Computed values

Task: estimate the HSE03 result for hexagonal TiAs (P6_3/mmc, #194) (at 7.5 GPa).
Answer: calculated band gap 0.00 eV

Q: What does SevenNet-l3i5 (machine-learned potential) give for ScHfIr2 (P4/mmm)?
A: The bulk modulus is 170 GPa.

Task: estimate the GGA-PBEsol result for BeCd3S2Se2 (R3m) (remark: without LO-TO splitting).
Answer: top optical phonon 587 cm-1

Task: estimate the GGA-PBEsol result for rhombohedral FePbF6 (R-3, #148).
Answer: net moment 0.50 μB/atom

Task: estimate the PET-OMat-S (machine-learned potential) result for Sr4Sc4In3Ga (I4mm) (remark: without LO-TO splitting).
Answer: top optical phonon 212 cm-1

Q: What does GGA-PBEsol give for Hf2ZrPtS8 (C2/m)?
A: The volume is 21.2 Å³/atom.

Q: What does MS2 give for cubic VWTaRu (F-43m, #216)?
A: The density of states within about 0.2 eV of the Fermi level is 0.704 states/eV per atom.

Q: What does r²SCAN give for tetragonal Ba2Cu (I4/mmm, #139)?
A: The volume is 40.3 Å³/atom.

Q: What does GAM give for CuBSe2 (C2/m)?
A: The energy of formation is 0.09 eV/atom.

Q: What does GGA-PBEsol give for monoclinic ScAgS2 (C2, #5)?
A: The bulk modulus is 70 GPa.

Q: What does r²SCAN give for LaFe2Ge2 (I4/mmm) (+1.6% uniaxial strain along [100])?
A: The density of states within about 0.2 eV of the Fermi level is 0.658 states/eV per atom, the energy relative to the unstrained cell is 2.302 meV/atom and the uniaxial stress, positive in tension is 2.779 GPa.

Q: What does GFN1-xTB (tight binding) give for orthorhombic W2TiMoSe8 (Pmm2, #25) (+2.25% shear strain between [010] and [100]) (remark: doubtful: it relaxed to a cell whose proportions differ from the given one's by over 8%)?
A: The density of states within about 0.4 eV of the Fermi level is 0.429 states/eV per atom, the energy relative to the unstrained cell is 0.210 meV/atom and the shear stress is 0.142 GPa.

Task: estimate the r²SCAN result for trigonal SrZrSeO6 (P312, #149) (remark: without LO-TO splitting).
Answer: top optical phonon 693 cm-1

Q: What does r²SCAN give for Pt2Pd3 (I4/mmm) (+1% biaxial strain in the (110) plane)?
A: The strain normal to the (110) plane is -1.503 %.

Task: estimate the HSE result for trigonal GaAl3PAs3 (P3m1, #156).
Answer: calculated band gap 2.08 eV

Task: estimate the HSE result for Ba3GaO (Pm-3m) (on the lattice of Ca3GaO).
Answer: density of states within about 0.2 eV of the Fermi level 0.661 states/eV per atom